Within rev-vdW-DF2, surface-bound AlCl on aluminum-terminated Al₃Ti(110) is found to have a shortest adsorbate-to-substrate Al–Ti bond distance of 2.53 Å, a nearest-neighbor distance from adsorbate Al to surface Al of 2.91 Å and an Al–Cl bond length in the adsorbate of 2.12 Å.
Within rev-vdW-DF2, AlI₂ on Al-terminated gamma-TiAl(110) is found to have a shortest adsorbate-to-substrate Al–Ti bond distance of 2.58 Å, a nearest-neighbor distance from adsorbate Al to surface Al of 2.85 Å, a shortest adsorbate-to-substrate I–Al bond distance of 2.96 Å and an Al–I bond length in the adsorbate of 2.67 Å.
AlEt3 adsorbed on bare TiN(111), ending in Ti (molecularly adsorbed at 1.08 per nm²) was studied in vdW-DF2 (remark: the program warned about an electronic state; may include a change of the slab's magnetic state; at best metastable, as a reacted form is lower in r2SCAN+rVV10), where its shortest Al(adsorbate)-Ti(surface) bond length equals 2.74 Å.
dimethylaluminium chloride adsorbed on adsorbate-free Ti(0001) (molecularly adsorbed at 0.84 per nm²) was studied in vdW-DF2 (remark: at best metastable, as a reacted form is lower in r2SCAN+rVV10), where its shortest Al(adsorbate)-Ti(surface) bond length equals 2.72 Å.